Cs2FeO(AsO4) (space group C2221) / r2SCAN+U / largest atomic moment 3.72 μB / magnetisation 0.00 T / lead of parallel spins over the best other order -205 meV per magnetic atom
Li2PbMnS4 (space group I-42m) / r2SCAN meta-GGA / largest atomic moment 3.01 μB / magnetisation 0.21 T / size of the spin polarisation at Fermi level 100 % / lead of parallel spins over the best other order 48.3 meV per magnetic atom